Relaxed structures from a DFT study of these cases:
- the reaction GaCl3* + TMEDA(g) → GaCl3(TMEDA)* (TMEDA = tetramethylethylenediamine) at a top Ga atom (originally bonded to 3 O) on bare β-Ga2O3(010)
- the reaction GaCl3(TMEDA)* + 3 H* (on O) → Ga vacancy holding 3 H + GaCl3(TMEDA)(g) (TMEDA = tetramethylethylenediamine) at a top Ga atom (originally bonded to 3 O) on bare β-Ga2O3(010)
- the reaction Ga* + 3 HCl(g) + TMEDA(g) → Ga vacancy holding 3 H + GaCl3(TMEDA)(g) (TMEDA = tetramethylethylenediamine) at a top Ga atom (originally bonded to 3 O) on bare β-Ga2O3(010)
- the etch reaction 1/2 Ga2O3(s) + 3 HCl(g) + TMEDA(g) → GaCl3(TMEDA)(g) + 1.5 H2O(g) (TMEDA = tetramethylethylenediamine) of bulk Ga2O3 (C2/m)
- a top Ga atom (originally bonded to 3 O) carrying 3 Cl (the surface has 3 H on its O atoms) on bare β-Ga2O3(010)
- a top Ga atom (originally bonded to 3 O) carrying 3 Cl and 1 TMEDA (the surface has 3 H on its O atoms; TMEDA = tetramethylethylenediamine) on bare β-Ga2O3(010)

They can include metastable forms and reference structures, such as a clean host or a free molecule. Learned potentials proposed many of the starting structures, and made any amorphous part.

A slab (C6Cl3Ga48H19N2O72), relaxed in r2SCAN+rVV10 with the first 40 atoms held:
150
Lattice="11.595 0 0 -2.9132 11.8541 0 0 0 27.5" pbc="T T F"
O 1.456 0.069 6.014
O 7.253 0.069 6.014
O 1.499 3.641 6.036
O 7.296 3.641 6.036
O 4.134 3.983 6
O 9.931 3.983 6
O -1.263 7.878 6
O 4.535 7.878 6
O 1.372 8.219 6.035
O 7.17 8.219 6.035
O 1.416 11.791 6.014
O 7.213 11.791 6.014
Ga 1.415 1.8 6.404
Ga 7.213 1.8 6.404
Ga -0.049 4.481 6.366
Ga 5.748 4.481 6.366
Ga 2.92 7.38 6.366
Ga 8.718 7.38 6.366
Ga 1.456 10.06 6.404
Ga 7.253 10.06 6.404
Ga 4.34 0.983 7.488
Ga 10.137 0.983 7.488
Ga 3.006 4.064 7.471
Ga 8.803 4.064 7.471
Ga -0.135 7.796 7.471
Ga 5.663 7.796 7.471
Ga -1.469 10.877 7.488
Ga 4.329 10.877 7.488
O 0.099 5.854 7.574
O 5.896 5.854 7.574
O 2.772 6.006 7.574
O 8.57 6.006 7.574
O 0.068 2.008 7.723
O 5.866 2.008 7.723
O 2.818 2.07 7.684
O 8.616 2.07 7.684
O 0.053 9.79 7.684
O 5.85 9.79 7.684
O 2.803 9.852 7.722
O 8.6 9.852 7.722
O 4.194 4.093 9.034
O 9.995 4.071 9.025
O -1.326 7.792 9.044
O 4.292 0.008 9.109
O 10.089 0.009 9.118
O 1.557 3.872 9.103
O 7.351 3.874 9.112
O 4.509 7.795 9.101
O 1.298 7.992 9.113
O 7.117 8.004 9.149
O -1.423 11.833 9.114
O 4.346 11.808 9.126
Ga 1.328 1.883 9.25
Ga 0.013 4.911 9.175
Ga 5.813 4.933 9.19
Ga 2.875 6.976 9.169
Ga 8.651 6.95 9.178
Ga 1.526 9.962 9.186
Ga 7.137 1.871 9.261
Ga 7.325 9.969 9.267
Ga 2.989 4.029 10.493
Ga 8.807 3.991 10.491
Ga -0.162 7.806 10.533
Ga 4.313 1.036 10.634
O 2.784 2.081 10.614
O 8.595 2.059 10.612
Ga 5.704 7.864 10.634
O 0.042 9.798 10.627
Ga 10.098 0.985 10.678
O 0.132 1.814 10.746
O 5.933 1.867 10.739
O 0.051 5.936 10.668
O 8.597 5.901 10.662
O 2.842 5.957 10.668
O 5.834 5.951 10.711
O 5.874 9.798 10.692
O 2.698 9.914 10.728
Ga 4.304 10.792 10.664
Ga -1.477 10.924 10.703
O 8.529 10.028 10.787
O 1.474 3.902 12.041
O 4.24 3.976 11.99
O 10.05 4.017 12.007
O -1.427 7.865 12.034
O 7.258 3.82 12.083
O 1.348 7.988 12.122
O 7.158 7.984 12.129
Ga 1.328 9.955 12.066
O 4.354 0 12.216
Ga 5.77 4.905 12.23
Ga 2.873 6.929 12.239
Ga 8.644 6.857 12.248
O 4.458 7.923 12.242
O 4.413 11.809 12.243
O 1.684 0.059 12.254
Ga -0.011 5.005 12.283
O 6.989 11.823 12.299
Ga 1.209 1.941 12.362
Ga 6.935 1.873 12.416
Ga 7.533 9.92 12.417
H 5.381 11.729 12.445
Ga 8.736 3.988 13.294
Ga 2.905 4.12 13.293
Ga -0.226 7.791 13.469
Ga 4.19 1.216 13.649
O 0.229 9.62 13.62
O 8.551 2.215 13.664
O 2.737 2.362 13.686
O 8.442 5.727 13.713
O 2.975 5.848 13.693
Ga 5.638 7.821 13.674
Ga 10.076 1.163 13.767
O 0.026 1.996 13.757
O 5.747 2.023 13.8
O 0.025 6.03 13.757
O 5.995 5.958 13.796
O 8.85 10.343 13.776
H 7.042 5.856 13.921
Ga -1.024 10.968 13.866
O 6.619 9.298 14.199
H 2.495 8.144 14.44
H 3.441 9.667 14.486
O 3.221 0.093 14.856
C 3.127 8.784 15.049
Cl -1.918 7.903 15.277
Ga 8.09 9.762 15.379
H 2.764 0.668 15.484
N 4.318 8.017 15.476
H 3.158 6.267 15.561
Cl 9.564 0.087 15.656
H 2.544 9.108 15.918
H 5.33 9.771 15.96
C 3.88 6.784 16.181
H 4.734 6.128 16.341
H 6.62 7.38 16.282
C 5.037 8.85 16.456
Cl -1.884 11.008 16.535
C 6.249 8.114 17.005
H 3.44 7.065 17.145
N 7.369 9.032 17.298
H 4.341 9.098 17.266
H 8.641 7.349 17.489
H 6.121 10.689 17.776
H 5.998 7.565 17.92
C 8.412 8.264 18.025
H 9.31 8.87 18.105
C 6.927 10.112 18.213
H 7.77 10.773 18.4
H 8.03 8.021 19.022
H 6.589 9.662 19.152

A slab (C6Cl3Ga48H19N2O72), relaxed in r2SCAN+rVV10 with the first 40 atoms held:
150
Lattice="11.595 0 0 -2.9132 11.8541 0 0 0 27.5" pbc="T T F"
O 1.456 0.069 6.014
O 7.253 0.069 6.014
O 1.499 3.641 6.036
O 7.296 3.641 6.036
O 4.134 3.983 6
O 9.931 3.983 6
O -1.263 7.878 6
O 4.535 7.878 6
O 1.372 8.219 6.035
O 7.17 8.219 6.035
O 1.416 11.791 6.014
O 7.213 11.791 6.014
Ga 1.415 1.8 6.404
Ga 7.213 1.8 6.404
Ga -0.049 4.481 6.366
Ga 5.748 4.481 6.366
Ga 2.92 7.38 6.366
Ga 8.718 7.38 6.366
Ga 1.456 10.06 6.404
Ga 7.253 10.06 6.404
Ga 4.34 0.983 7.488
Ga 10.137 0.983 7.488
Ga 3.006 4.064 7.471
Ga 8.803 4.064 7.471
Ga -0.135 7.796 7.471
Ga 5.663 7.796 7.471
Ga -1.469 10.877 7.488
Ga 4.329 10.877 7.488
O 0.099 5.854 7.574
O 5.896 5.854 7.574
O 2.772 6.006 7.574
O 8.57 6.006 7.574
O 0.068 2.008 7.723
O 5.866 2.008 7.723
O 2.818 2.07 7.684
O 8.616 2.07 7.684
O 0.053 9.79 7.684
O 5.85 9.79 7.684
O 2.803 9.852 7.722
O 8.6 9.852 7.722
O 4.194 4.094 9.034
O 9.995 4.071 9.025
O -1.325 7.792 9.044
O 4.292 0.008 9.109
O 10.089 0.009 9.118
O 1.557 3.872 9.103
O 7.351 3.874 9.112
O 4.51 7.795 9.101
O 1.298 7.992 9.113
O 7.118 8.004 9.149
O -1.423 11.833 9.115
O 4.346 11.808 9.126
Ga 1.328 1.883 9.25
Ga 0.013 4.911 9.175
Ga 5.813 4.933 9.19
Ga 2.875 6.976 9.169
Ga 8.651 6.95 9.178
Ga 1.526 9.962 9.186
Ga 7.137 1.871 9.261
Ga 7.325 9.969 9.267
Ga 2.988 4.029 10.493
Ga 8.807 3.991 10.491
Ga -0.162 7.806 10.533
Ga 4.313 1.036 10.634
O 2.784 2.081 10.614
O 8.595 2.059 10.612
Ga 5.704 7.863 10.634
O 0.042 9.798 10.627
Ga 10.098 0.985 10.678
O 0.132 1.814 10.746
O 5.933 1.867 10.738
O 0.051 5.936 10.667
O 8.597 5.901 10.661
O 2.842 5.957 10.668
O 5.834 5.951 10.711
O 5.874 9.798 10.693
O 2.698 9.914 10.728
Ga 4.304 10.791 10.664
Ga -1.477 10.924 10.703
O 8.529 10.028 10.786
O 1.474 3.902 12.041
O 4.24 3.976 11.99
O 10.05 4.016 12.007
O -1.427 7.865 12.034
O 7.258 3.821 12.083
O 1.348 7.988 12.122
O 7.158 7.983 12.129
Ga 1.328 9.955 12.067
O 4.354 0.001 12.216
Ga 5.77 4.905 12.23
Ga 2.874 6.929 12.239
Ga 8.644 6.857 12.248
O 4.458 7.923 12.243
O 4.413 11.809 12.243
O 1.684 0.059 12.255
Ga -0.011 5.005 12.283
O 6.989 11.823 12.299
Ga 1.21 1.941 12.362
Ga 6.936 1.874 12.415
Ga 7.533 9.92 12.417
H 5.381 11.728 12.445
Ga 8.737 3.988 13.294
Ga 2.905 4.12 13.293
Ga -0.226 7.791 13.468
Ga 4.19 1.216 13.649
O 0.229 9.62 13.62
O 8.551 2.215 13.664
O 2.737 2.362 13.685
O 8.442 5.727 13.713
O 2.974 5.848 13.693
Ga 5.638 7.82 13.674
Ga 10.076 1.163 13.766
O 0.027 1.996 13.758
O 5.747 2.024 13.799
O 0.024 6.03 13.757
O 5.995 5.957 13.796
O 8.85 10.342 13.775
H 7.043 5.856 13.921
Ga -1.024 10.969 13.868
O 6.619 9.298 14.199
H 2.496 8.143 14.442
H 3.442 9.666 14.49
O 3.223 0.093 14.855
C 3.128 8.783 15.052
Cl -1.919 7.903 15.277
Ga 8.09 9.761 15.378
H 2.766 0.668 15.484
N 4.319 8.015 15.477
H 3.162 6.264 15.56
Cl 9.564 0.086 15.656
H 2.544 9.104 15.921
H 5.33 9.77 15.963
C 3.882 6.782 16.183
H 4.736 6.128 16.345
H 6.624 7.381 16.281
C 5.039 8.848 16.458
Cl -1.883 11.009 16.532
C 6.253 8.113 17.005
H 3.438 7.063 17.145
N 7.37 9.032 17.298
H 4.343 9.094 17.27
H 8.645 7.352 17.491
H 6.121 10.689 17.775
H 6.003 7.563 17.919
C 8.414 8.266 18.026
H 9.311 8.874 18.106
C 6.928 10.113 18.212
H 7.77 10.775 18.398
H 8.033 8.025 19.022
H 6.591 9.663 19.152

A slab (C6Cl3Ga48H19N2O72), relaxed in r2SCAN+rVV10 with the first 40 atoms held:
150
Lattice="11.595 0 0 -2.9132 11.8541 0 0 0 27.5" pbc="T T F"
O 1.456 0.069 6.014
O 7.253 0.069 6.014
O 1.499 3.641 6.036
O 7.296 3.641 6.036
O 4.134 3.983 6
O 9.931 3.983 6
O -1.263 7.878 6
O 4.535 7.878 6
O 1.372 8.219 6.035
O 7.17 8.219 6.035
O 1.416 11.791 6.014
O 7.213 11.791 6.014
Ga 1.415 1.8 6.404
Ga 7.213 1.8 6.404
Ga -0.049 4.481 6.366
Ga 5.748 4.481 6.366
Ga 2.92 7.38 6.366
Ga 8.718 7.38 6.366
Ga 1.456 10.06 6.404
Ga 7.253 10.06 6.404
Ga 4.34 0.983 7.488
Ga 10.137 0.983 7.488
Ga 3.006 4.064 7.471
Ga 8.803 4.064 7.471
Ga -0.135 7.796 7.471
Ga 5.663 7.796 7.471
Ga -1.469 10.877 7.488
Ga 4.329 10.877 7.488
O 0.099 5.854 7.574
O 5.896 5.854 7.574
O 2.772 6.006 7.574
O 8.57 6.006 7.574
O 0.068 2.008 7.723
O 5.866 2.008 7.723
O 2.818 2.07 7.684
O 8.616 2.07 7.684
O 0.053 9.79 7.684
O 5.85 9.79 7.684
O 2.803 9.852 7.722
O 8.6 9.852 7.722
O 4.191 4.096 9.034
O 9.997 4.071 9.026
O -1.328 7.794 9.041
O 4.295 0.006 9.105
O 10.085 0.008 9.115
O 1.555 3.873 9.104
O 7.355 3.876 9.105
O 4.508 7.796 9.103
O 1.296 7.993 9.118
O 7.114 8.004 9.148
O -1.42 11.828 9.123
O 4.348 11.804 9.129
Ga 1.332 1.88 9.249
Ga 0.013 4.913 9.178
Ga 5.813 4.928 9.187
Ga 2.873 6.976 9.172
Ga 8.649 6.953 9.175
Ga 1.528 9.962 9.19
Ga 7.142 1.869 9.254
Ga 7.328 9.969 9.261
Ga 2.984 4.031 10.494
Ga 8.805 3.995 10.49
Ga -0.169 7.811 10.531
Ga 4.319 1.042 10.623
O 2.786 2.08 10.606
O 8.596 2.058 10.611
Ga 5.7 7.855 10.635
O 0.039 9.8 10.638
Ga 10.1 0.985 10.674
O 0.139 1.802 10.747
O 5.937 1.88 10.724
O 0.056 5.942 10.669
O 5.834 5.945 10.709
O 8.602 5.905 10.659
O 2.838 5.96 10.675
O 5.876 9.792 10.705
O 2.697 9.905 10.731
Ga 4.3 10.785 10.665
Ga -1.479 10.931 10.724
O 8.529 10.027 10.773
O 1.476 3.902 12.042
O 4.237 3.974 11.988
O 10.057 4.019 12
O -1.423 7.868 12.035
O 7.276 3.826 12.063
O 7.157 7.972 12.129
Ga 1.319 9.969 12.075
O 4.375 0.009 12.195
Ga 5.774 4.89 12.224
Ga 8.651 6.855 12.247
O 1.353 8.003 12.151
O 4.411 11.81 12.239
O 1.691 0.057 12.288
Ga -0.006 5.008 12.285
Ga 2.868 6.921 12.253
O 4.457 7.907 12.254
O 6.984 11.823 12.29
Ga 1.213 1.937 12.366
Ga 6.951 1.879 12.393
Ga 7.513 9.914 12.386
H 5.38 11.729 12.44
Ga 8.747 3.984 13.289
Ga 2.906 4.099 13.298
Ga -0.222 7.8 13.468
Ga 4.216 1.232 13.641
O 0.017 2.006 13.748
O 8.553 2.214 13.657
O 2.738 2.33 13.657
O 8.447 5.721 13.71
O 2.964 5.83 13.705
Ga 5.65 7.791 13.671
O 0.22 9.632 13.662
O 8.839 10.296 13.722
Ga 10.076 1.161 13.757
O 5.764 2.06 13.772
O 6.005 5.933 13.792
O 0.019 6.037 13.758
H 7.058 5.835 13.912
Ga -1.052 11.005 13.931
O 6.587 9.288 14.198
H 2.513 7.97 14.546
H 3.398 9.533 14.556
O 3.351 0.086 14.854
C 3.136 8.641 15.131
H 0.953 11.181 15.151
Cl 9.65 7.878 15.272
Ga 8.081 9.732 15.328
N 4.37 7.928 15.523
Cl 9.566 0.072 15.638
H 3.319 6.116 15.582
H 2.57 8.938 16.022
H 5.323 9.719 15.992
C 4.005 6.667 16.216
H 6.708 7.374 16.312
H 4.895 6.063 16.379
Cl -1.824 11.036 16.354
C 5.073 8.787 16.494
C 6.322 8.104 17.031
H 3.538 6.909 17.178
H 4.381 9.008 17.316
N 7.416 9.065 17.291
H 8.734 7.423 17.53
H 6.119 10.693 17.747
H 6.107 7.56 17.958
C 8.488 8.352 18.031
H 9.372 8.982 18.073
C 6.957 10.159 18.18
H 7.779 10.858 18.321
H 8.128 8.142 19.042
H 6.662 9.732 19.143
